Computed values

K2CdGeCl6 (R3); MS-B86bl; calculated E_g 2.32 eV
BaSiTe3 (P-1); r2SCAN; ε(0) 13.1
HfTiW6 (Cmmm); PBEsol; mass density 17.21 g/cm^3; mean nearest-neighbour (NN) spacing 2.737 Å; lattice constant a 6.324 Å; b 9.021 Å; lattice parameter c 4.497 Å; average distance from the W site to the atoms in its nearest-neighbour shell 2.837 Å
Rb2MgSiS4 (I-42m); rMGGAC; electron band mass 0.66 mₑ
CdZn2S3 (I-4m2); LDA (VWN); calculated E_g 1.44 eV
Ba2CuO3 (Immm), +1% uniaxial strain along [001]; r2SCAN; mean atomic volume 17.1 Å^3/atom
In2SnI4 (C2/m); MS-B86bl; ΔE_f -0.42 eV/atom
GaAl3AsSb3 (R3m); LDA; calculated E_g 0.17 eV